Computed values

In0.756Ga0.244As (space group F-43m), random alloy by r2SCAN+rVV10 => alloy formation energy relative to the end members 12.3 meV atom⁻¹, interaction parameter of mixing Ω_mix 0.133 eV per shared site, density ρ 5.57 g cm⁻³, excess volume over the linear Vegard interpolation between end members -0.1 %
W(S₁₋ₓSeₓ)₂ (x = 0.625) (space group P6₃/mmc, No. 194), random alloy by r2SCAN+rVV10 => alloy formation energy relative to the end members 2.4 meV atom⁻¹, interaction parameter of mixing Ω_mix 0.015 eV per shared site, density ρ 8.57 g cm⁻³, excess volume over the linear Vegard interpolation between end members 0.6 %
AgₓCu₁₋ₓGaO₂ (x = 0.733) (space group R-3m, No. 166), random alloy by DFT-r2SCAN => alloy formation energy relative to the end members 10.3 meV atom⁻¹, interaction parameter of mixing Ω_mix 0.210 eV per shared site, density ρ 7.03 g cm⁻³, excess volume over the linear Vegard interpolation between end members 0.0 %
Cu2HgSiSe0.417S3.583 (space group Pmn21), random alloy by DFT-r2SCAN => alloy formation energy relative to the end members 2.3 meV atom⁻¹, interaction parameter of mixing Ω_mix 0.049 eV per shared site, density ρ 5.35 g cm⁻³, excess volume over the linear Vegard interpolation between end members 0.0 %
Co₂Mn₀.₅Zr₀.₅Sn (space group Fm-3m, No. 225), random alloy by DFT-r2SCAN => alloy formation energy relative to the end members 32.0 meV atom⁻¹, interaction parameter of mixing Ω_mix 0.512 eV per shared site, net magnetic spin moment μ_spin 0.88 Bohr magnetons per atom, density ρ 8.98 g cm⁻³, excess volume over the linear Vegard interpolation between end members 0.6 %
Ba2V0.5Fe0.5O4 (space group P21/c), random alloy by r2SCAN+U => alloy formation energy relative to the end members -131.2 meV atom⁻¹, interaction parameter of mixing Ω_mix -3.673 eV per shared site, net magnetic spin moment μ_spin 0.00 Bohr magnetons per atom, density ρ 5.33 g cm⁻³, excess volume over the linear Vegard interpolation between end members 1.6 %
Ni₂Ge₀.₅Fe₀.₅O₄ (space group Fd-3m, No. 227), random alloy by r2SCAN+U => alloy formation energy relative to the end members 2.5 meV atom⁻¹, interaction parameter of mixing Ω_mix 0.071 eV per shared site, net magnetic spin moment μ_spin 0.14 Bohr magnetons per atom, density ρ 5.81 g cm⁻³, excess volume over the linear Vegard interpolation between end members 0.1 %
W3.75Ta1.25Si3 (space group I4/mcm), random alloy by DFT-r2SCAN => alloy formation energy relative to the end members -14.5 meV atom⁻¹, interaction parameter of mixing Ω_mix -0.123 eV per shared site, density ρ 14.19 g cm⁻³, excess volume over the linear Vegard interpolation between end members -0.1 %
SrAgₓCu₁₋ₓSF (x = 0.733) (space group P4/nmm, No. 129), random alloy by DFT-r2SCAN (remark: The cell didn't keep the structure that is given, since its atoms moved up to 1.4 Å from their sites, so its values are those of a distorted form) => alloy formation energy relative to the end members 1.6 meV atom⁻¹, interaction parameter of mixing Ω_mix 0.034 eV per shared site, density ρ 5.19 g cm⁻³, excess volume over the linear Vegard interpolation between end members 2.7 %
ZnSn(As₁₋ₓPₓ)₂ (x = 0.104) (space group I-42d, No. 122), random alloy by r2SCAN+rVV10 => alloy formation energy relative to the end members 1.4 meV atom⁻¹, interaction parameter of mixing Ω_mix 0.030 eV per shared site, density ρ 5.46 g cm⁻³, excess volume over the linear Vegard interpolation between end members 0.0 %
Zn0.5Cd0.5Te (space group P63mc), random alloy by r2SCAN+rVV10 => alloy formation energy relative to the end members 10.1 meV atom⁻¹, interaction parameter of mixing Ω_mix 0.081 eV per shared site, density ρ 5.76 g cm⁻³, excess volume over the linear Vegard interpolation between end members -0.2 %
La0.25Y0.75VO4 (space group I41/amd), random alloy by DFT-r2SCAN => alloy formation energy relative to the end members 6.9 meV atom⁻¹, interaction parameter of mixing Ω_mix 0.219 eV per shared site, density ρ 4.35 g cm⁻³, excess volume over the linear Vegard interpolation between end members 0.0 %